According to N12, hexagonal AlGd3MgS7 (P63, No. 173) has a largest spin moment on one atom of 6.698 μB.

According to r²SCAN, a V(O)^{0} center (site 3 of 3) in monoclinic Fe2K2Rb4O5 (Cm, No. 8) (26-atom cell) has a largest spin moment on one atom of 3.240 μB.

At the r²SCAN level, Cd substituting for Ga in AgGaO2 (Pna21) (1 in 8) shows a largest spin moment on one atom of 0.131 μB.

According to vdW-DF2, LiLa2FeO6 (R-3) (remark: not the ground state) has a largest spin moment on one atom of 2.291 μB.

According to PBEsol, tetragonal CoAgCuCa2O2S2 (I-4m2, No. 119) (remark: doubtful) has a largest spin moment on one atom of 1.576 μB.

According to HSE06, Ir2YO6 (P-31m) has a largest spin moment on one atom of 0.759 μB.

At the LDA level, a two-dimensional crystal of monoclinic silver chromium thiophosphate (AgCrP2S6) (P2/c, No. 13) (2 layers) (remark: not the ground state) shows a largest spin moment on one atom of 3.193 μB.

At the PBEsol level, monoclinic SbFeO2F2 (C2/c, No. 15) shows a largest spin moment on one atom of 3.839 μB.

At the vdW-DF-C09 level, the (010) surface of Na2CrF4 (P21/c) (18.7 Å film) shows a largest spin moment on one atom of 3.679 μB.

According to AM05+U, orthorhombic Ni3Ba2NaO6 (Fmmm, No. 69) has a largest spin moment on one atom of 0.947 μB.

At the HSE06 level, orthorhombic VAl2O5 (Cmcm, No. 63) shows a largest spin moment on one atom of 0.844 μB.

According to HSE06, SmMoO4 (I41/amd) has a largest spin moment on one atom of 5.071 μB.

According to MS-B86bl, a two-dimensional crystal of manganese disulfide (MnS2) has a largest spin moment on one atom of 3.032 μB.

According to vdW-DF2, copper(II) molybdate-III (remark: not the ground state) has a largest spin moment on one atom of 0.001 μB.

At the AM05 level, monoclinic AuSi15C16 (Cm, No. 8) (remark: doubtful: the moment doesn't fit the electron count, so bands are partly filled on this k-mesh) shows a largest spin moment on one atom of 0.508 μB.

At the optB88-vdW level, SrMn2F6 (P-31m) shows a largest spin moment on one atom of 4.602 μB.

At the SCAN+rVV10 level, a film, in (001) orientation, of TiRbSe2 (about 8 Å thick (on the ordered crystal's own axes), with Te for the outermost Se) shows a largest spin moment on one atom of 0.947 μB.

According to r²SCAN+rVV10, the (11-20) surface of NaMgCuF6 (P312) (7.7 Å film) (remark: doubtful: the run may have ended in a false, metastable or unconverged electronic or spin state) has a largest spin moment on one atom of 1.225 μB.

At the r²SCAN level, triclinic RuTi3Sc2Li2O12 (P1, No. 1) shows a largest spin moment on one atom of 1.481 μB.

According to r²SCAN+rVV10, monoclinic CrClBr2 (C2/m, No. 12) has a largest spin moment on one atom of 3.014 μB.

At the PBEsol level, tetragonal MnLiCsTe2 (I-4m2, No. 119) (remark: not the ground state) shows a largest spin moment on one atom of 4.339 μB.

At the vdW-DF-cx level, RbCuMnTe2 (Imm2) shows a largest spin moment on one atom of 4.026 μB.

At the PBEsol level, a Te(Nb) center in tetragonal yttrium niobate (I41/a, No. 88) (25% Te) (remark: doubtful: this method may have relaxed the cell to another structure than the given one) shows a largest spin moment on one atom of 0.160 μB.

At the PBEsol level, stannite copper cobalt tin selenide shows a largest spin moment on one atom of 1.835 μB.

At the HSE06 level, tetragonal RuTiBa2O6 (P4/mmm, No. 123) shows a largest spin moment on one atom of 1.245 μB.

At the HSE06 level, the (110) surface of TiMnRhGe (F-43m) (8.4 Å film) (remark: doubtful) shows a largest spin moment on one atom of 3.885 μB.

At the PBEsol level, β-NiUO4 shows a largest spin moment on one atom of 1.457 μB.

According to rev-vdW-DF2, tetragonal MoFeO4Cl (P4/nmm, No. 129) (remark: not the ground state) has a largest spin moment on one atom of 3.871 μB.

According to HSE06, the trigonal TlRuTeO6 (11-20) surface (P312, No. 149) (7.9 Å film) has a largest spin moment on one atom of 1.641 μB.

At the SCAN+rVV10 level, MgV2Cl6 (C2/m) (remark: not the ground state) shows a largest spin moment on one atom of 2.654 μB.

At the HSE06 level, the (100) surface of Mn2Ge (I4/mmm) (8.8 Å film) (remark: doubtful: the result may have an error that comes from the set-up or the analysis) shows a largest spin moment on one atom of 4.345 μB.

According to PBEsol, the (010) face of monoclinic cobalt(II) pyrophosphate (Co2P2O7) (P21/c, No. 14) (4.8 Å film) (remark: not the ground state) has a largest spin moment on one atom of 2.488 μB.